Computed values

Formula & Space group & Method & Largest ωLO among the polar modes [cm⁻¹] \\
\hline
NiTe6O13 & R-3 & r²SCAN+U and HSE06 & 788 \\
DyWB4 & Pbam & r2SCAN meta-GGA & 843 \\
CaC2O4 & Pmna, no. 53 & r2SCAN meta-GGA & 1735 \\
BaMn2Si2O7 & C2/c, no. 15 & r²SCAN+U and HSE06 & 1030 \\
double perovskite La2CoTiO6 & - & r²SCAN+U and HSE06 & 677 \\
spinel MgCr2S4 & - & r²SCAN and PBEsol+U & 407 \\
LaAg3S3 & R-3, no. 148 & r2SCAN meta-GGA & 289 \\
Bi2P4O13 & C2/c, no. 15 & r2SCAN meta-GGA & 1262 \\
La2MnZrS6 & P21/c, no. 14 & r²SCAN and HSE06 & 363 \\
ZnTiAs2O6 & Cm, no. 8 & r2SCAN meta-GGA & 813 \\
ZnIrF6 & P-31c, no. 163 & r²SCAN and HSE06 & 650 \\
VO2 & P1, no. 1 & r²SCAN+U and HSE06 & 859 \\
itsiite (Ba2CaSi4B2O14) & - & r2SCAN meta-GGA & 1176 \\
La3CuO6 & P2/m, no. 10 & r2SCAN meta-GGA & 635 \\
KAg2PS4 & I-42m, no. 121 & r2SCAN meta-GGA & 546 \\
LiMnO4·3H2O & P63mc, no. 186 & r²SCAN and r²SCAN+rVV10 & 3679 \\
Zn4V2O9 & P-3c1, no. 165 & r2SCAN meta-GGA & 776 \\
Si2Se3S & Cm, no. 8 & r²SCAN and r²SCAN+rVV10 & 566 \\
Ga2TiO5 & Cmcm, no. 63 & r2SCAN meta-GGA & 867 \\
bixbyite-type Tm2S3 & - & r2SCAN meta-GGA & 340 \\
Tb3ReO7 & Amm2, no. 38 & r²SCAN and HSE06 & 814 \\
Gd5Mo2O12 & P1, no. 1 & r²SCAN+U and HSE06 & 768 \\
LiLa2VO6 & P-1, no. 2 & r2SCAN meta-GGA & 947 \\
Rb2NaCoF6 & Immm, no. 71 & r²SCAN+U and HSE06 & 549 \\